Simulation summary

compound, symmetry, theory, "ħω_p (intraband, unscreened) [eV]", lowest plasmon energy [eV], solar absorptivity of the opaque material [%], fraction of daylight transmitted by a 10-nm-thick film [%], absorptive part ε_2 of the interband dielectric function averaged from 800 to 2500 nm
CuPd2S4, "Fd-3m, no. 227", DFT (r2SCAN), 3.09, 20.55, 48, 21, 14